Computed values

Q: What does DFT-r2SCAN give for hexagonal B4ScW [P6/mmm, #191]?
A: The electric field gradient Vzz at Sc is 2.20 ×10²¹ V/m², the Sc-site field-gradient asymmetry parameter is 0.00, the absolute value of eQV_zz/h at the scandium nucleus is 11.7 MHz, the frequency of the uppermost Sc NQR line is 2.51 MHz, the electric field gradient Vzz at W is -5.07 ×10²¹ V/m² and the W-site field-gradient asymmetry parameter is 0.00.

Task: estimate the DFT-r2SCAN result for Zr3RhIr2 [Immm].
Answer: electric field gradient Vzz at Rh -11.0 ×10²¹ V/m² and Rh-site field-gradient asymmetry parameter 0.07

Task: estimate the DFT-r2SCAN result for monoclinic Cu2Ni3Ti2 [C2/m, #12].
Answer: electric field gradient Vzz at Ti 0.70 ×10²¹ V/m², Ti-site field-gradient asymmetry parameter 0.57, absolute value of eQV_zz/h at the titanium nucleus 4.21 MHz, frequency of the uppermost Ti NQR line 0.871 MHz, electric field gradient Vzz at Cu 1.17 ×10²¹ V/m² and Cu-site field-gradient asymmetry parameter 0.73

Task: estimate the r2SCAN+rVV10 result for tetragonal Ba3S7Zr2 [P4_2/mnm, #136].
Answer: electric field gradient Vzz at Zr -2.55 ×10²¹ V/m², Zr-site field-gradient asymmetry parameter 0.50, absolute value of eQV_zz/h at the zirconium nucleus 10.8 MHz and frequency of the uppermost Zr NQR line 3.11 MHz

Task: estimate the r2SCAN+rVV10 result for LiAg5Br8 [I-4].
Answer: electric field gradient Vzz at Li 0.10 ×10²¹ V/m², Li-site field-gradient asymmetry parameter 0.00, absolute value of eQV_zz/h at the lithium nucleus 0.099 MHz and frequency of the uppermost Li NQR line 0.050 MHz

Task: estimate the r2SCAN+rVV10 result for monoclinic C14H8N4S2 [P2_1/c, #14].
Answer: electric field gradient Vzz at S 17.8 ×10²¹ V/m², S-site field-gradient asymmetry parameter 0.82, absolute value of eQV_zz/h at the sulfur nucleus 29.9 MHz and frequency of the uppermost S NQR line 16.5 MHz

Task: estimate the r2SCAN+rVV10 result for BaPdBi2 [Cmcm].
Answer: electric field gradient Vzz at Ba 0.70 ×10²¹ V/m², Ba-site field-gradient asymmetry parameter 0.03, absolute value of eQV_zz/h at the barium nucleus 3.98 MHz, frequency of the uppermost Ba NQR line 1.99 MHz, electric field gradient Vzz at Pd -1.85 ×10²¹ V/m² and Pd-site field-gradient asymmetry parameter 0.06

Q: What does r2SCAN+rVV10 give for orthorhombic AlAs2Cs2Tl [Ibam, #72]?
A: The electric field gradient Vzz at Cs is -5.33 ×10²¹ V/m², the Cs-site field-gradient asymmetry parameter is 0.73, the absolute value of eQV_zz/h at the cesium nucleus is 0.442 MHz, the frequency of the uppermost Cs NQR line is 0.089 MHz, the electric field gradient Vzz at Tl is 13.6 ×10²¹ V/m² and the Tl-site field-gradient asymmetry parameter is 0.01.

Task: estimate the DFT-r2SCAN result for tetragonal BaO4Pd2 [I4_1/a, #88].
Answer: electric field gradient Vzz at Ba 2.56 ×10²¹ V/m², Ba-site field-gradient asymmetry parameter 0.00, absolute value of eQV_zz/h at the barium nucleus 14.6 MHz, frequency of the uppermost Ba NQR line 7.31 MHz, electric field gradient Vzz at O 6.88 ×10²¹ V/m² and O-site field-gradient asymmetry parameter 0.23

Task: estimate the DFT-r2SCAN result for tetragonal CrNi2Pt [P4/mmm, #123].
Answer: electric field gradient Vzz at Cr 1.04 ×10²¹ V/m², Cr-site field-gradient asymmetry parameter 0.00, absolute value of eQV_zz/h at the chromium nucleus 3.77 MHz, frequency of the uppermost Cr NQR line 1.88 MHz, electric field gradient Vzz at Ni -2.08 ×10²¹ V/m² and Ni-site field-gradient asymmetry parameter 0.72

Task: estimate the DFT-r2SCAN result for orthorhombic CuGa2Mg3 [Ibam, #72].
Answer: electric field gradient Vzz at Cu 1.72 ×10²¹ V/m², Cu-site field-gradient asymmetry parameter 0.06, absolute value of eQV_zz/h at the copper nucleus 9.13 MHz, frequency of the uppermost Cu NQR line 4.57 MHz, electric field gradient Vzz at Ga -6.12 ×10²¹ V/m² and Ga-site field-gradient asymmetry parameter 0.25

Q: What does DFT-r2SCAN give for monoclinic F7Na3Nb [Cm, #8]?
A: The electric field gradient Vzz at Nb is 16.1 ×10²¹ V/m², the Nb-site field-gradient asymmetry parameter is 0.41, the absolute value of eQV_zz/h at the niobium nucleus is 125 MHz and the frequency of the uppermost Nb NQR line is 20.5 MHz.